Computed values

Q: What does DFT-LDA give for VMoS2Se2 [P-6m2]?
A: The density of states within about 0.2 eV of the Fermi level is 0.463 states/eV per atom, the spin polarisation near the Fermi level is -3.48 % and the largest spin moment on one atom is 0.377 μB.

Q: What does r²SCAN+D3(BJ) give for Ba2PbO4 [Pbam]?
A: The hole mass (harmonic mean over directions) is 1.792 m_e.

Task: estimate the DFT (PBE) result for ordered Al0.75Ga0.25P [P-43m] ((111) in-plane biaxial strain of -1.6%).
Answer: calculated band gap 1.47 eV

Q: What does DFT (PBE) give for CuO [P42/mmc]?
A: The lattice constant a is 2.952 Å, the lattice constant c is 5.160 Å, the density is 5.873 g/cm³, the mean distance to the nearest neighbour is 1.960 Å, the shortest distance from Cu to its first shell of neighbours is 1.960 Å and the longest distance from Cu to its first shell of neighbours is 1.960 Å.
In the lab, CuO (C2/c) shows a density of 6.5 g/cm³ (298 K).